TmBiCl6 (space group C2) by r2SCAN+rVV10 shifted to the HSE06 gap -> n(589 nm, E ⊥ ab) 1.92, na(589 nm) 1.98, b-axis refractive index at 589 nm 1.99
C2H5ClCuO4 (space group P2_1/c) by r2SCAN+rVV10 -> valence band effective density of states Nv at 300 K 3.2e+20 cm⁻³, spacing between the uppermost valence band and the next one of like spin 0.00 eV, depth of the opposite-spin valence-band top below the VBM 0.11 eV